Simulation summary

Mg2MnTe3 (Cc)
functional: r²SCAN+rVV10 shifted to the HSE06 gap
energy at which direct absorption first reaches 1 per micrometre: 3.41 eV
calculated offset of the absorption onset above the band gap: 0.18 eV
energy at which direct absorption first reaches 10 per micrometre: 3.57 eV
α_dir(589 nm): 0.00 per μm
ideal solar cell efficiency for a 0.5 μm thick absorber with direct absorption only: 1.7 %

C₁₆H₁₅FN₄O (P1̄, no. 2)
functional: r²SCAN+rVV10 shifted to the HSE06 gap
energy at which direct absorption first reaches 1 per micrometre: 3.59 eV
calculated offset of the absorption onset above the band gap: 0.11 eV
energy at which direct absorption first reaches 10 per micrometre: 3.91 eV
α_dir(589 nm): 0.00 per μm
ideal solar cell efficiency for a 0.5 μm thick absorber with direct absorption only: 0.9 %

RbAgPu2Br8 (P2/m)
functional: r²SCAN+rVV10 shifted to the HSE06 gap
energy at which direct absorption first reaches 1 per micrometre: 3.38 eV
calculated offset of the absorption onset above the band gap: 0.35 eV
energy at which direct absorption first reaches 10 per micrometre: 5.38 eV
α_dir(589 nm): 0.00 per μm
ideal solar cell efficiency for a 0.5 μm thick absorber with direct absorption only: 1.6 %

magnesium pyrovanadate (C2/c, no. 15)
functional: r²SCAN shifted to the HSE06 gap
energy at which direct absorption first reaches 1 per micrometre: 4.85 eV
calculated offset of the absorption onset above the band gap: 0.12 eV
energy at which direct absorption first reaches 10 per micrometre: 4.99 eV
α_dir(589 nm): 0.00 per μm
ideal solar cell efficiency for a 0.5 μm thick absorber with direct absorption only: 0.0 %

Na₃Sb₃O₆(AsO₄)₂ (P2₁/c, no. 14)
functional: r²SCAN shifted to the HSE06 gap
energy at which direct absorption first reaches 1 per micrometre: 4.26 eV
calculated offset of the absorption onset above the band gap: 0.64 eV
energy at which direct absorption first reaches 10 per micrometre: 5.15 eV
α_dir(589 nm): 0.00 per μm
ideal solar cell efficiency for a 0.5 μm thick absorber with direct absorption only: 0.0 %

KNa2NiO2 (I4/mmm)
functional: r²SCAN shifted to the HSE06 gap
energy at which direct absorption first reaches 1 per micrometre: 3.00 eV
calculated offset of the absorption onset above the band gap: 0.05 eV
energy at which direct absorption first reaches 10 per micrometre: 3.09 eV
α_dir(589 nm): 0.00 per μm
ideal solar cell efficiency for a 0.5 μm thick absorber with direct absorption only: 2.3 %

Rb2ZnO2 (P21/c)
functional: r²SCAN shifted to the HSE06 gap
energy at which direct absorption first reaches 1 per micrometre: 3.05 eV
calculated offset of the absorption onset above the band gap: 0.10 eV
energy at which direct absorption first reaches 10 per micrometre: 4.60 eV
α_dir(589 nm): 0.00 per μm
ideal solar cell efficiency for a 0.5 μm thick absorber with direct absorption only: 4.0 %

C₂₀H₁₂B₂Br₂ (P2₁/c, no. 14)
functional: r²SCAN+rVV10 shifted to the HSE06 gap
energy at which direct absorption first reaches 1 per micrometre: 2.81 eV
calculated offset of the absorption onset above the band gap: 0.22 eV
energy at which direct absorption first reaches 10 per micrometre: 2.81 eV
α_dir(589 nm): 0.00 per μm
ideal solar cell efficiency for a 0.5 μm thick absorber with direct absorption only: 6.2 %

NaLi₂Mg₂SbO₆ (C2/m, no. 12)
functional: r²SCAN shifted to the HSE06 gap
energy at which direct absorption first reaches 1 per micrometre: 5.66 eV
calculated offset of the absorption onset above the band gap: 0.17 eV
energy at which direct absorption first reaches 10 per micrometre: 6.00 eV
α_dir(589 nm): 0.00 per μm
ideal solar cell efficiency for a 0.5 μm thick absorber with direct absorption only: 0.0 %

Cs₂CdH₄ (Pnma, no. 62)
functional: r²SCAN shifted to the HSE06 gap
energy at which direct absorption first reaches 1 per micrometre: 4.83 eV
calculated offset of the absorption onset above the band gap: 0.06 eV
energy at which direct absorption first reaches 10 per micrometre: 5.00 eV
α_dir(589 nm): 0.00 per μm
ideal solar cell efficiency for a 0.5 μm thick absorber with direct absorption only: 0.0 %

Ac₃Ga₂RhO₉ (P3̄m1, no. 164)
functional: r²SCAN shifted to the HSE06 gap
energy at which direct absorption first reaches 1 per micrometre: 3.44 eV
calculated offset of the absorption onset above the band gap: 0.23 eV
energy at which direct absorption first reaches 10 per micrometre: 5.44 eV
α_dir(589 nm): 0.00 per μm
ideal solar cell efficiency for a 0.5 μm thick absorber with direct absorption only: 1.5 %

K₃Sc₃NpS₈ (R3̄m, no. 166)
functional: r²SCAN+rVV10 shifted to the HSE06 gap
energy at which direct absorption first reaches 1 per micrometre: 3.43 eV
calculated offset of the absorption onset above the band gap: 0.59 eV
energy at which direct absorption first reaches 10 per micrometre: 4.18 eV
α_dir(589 nm): 0.00 per μm
ideal solar cell efficiency for a 0.5 μm thick absorber with direct absorption only: 1.6 %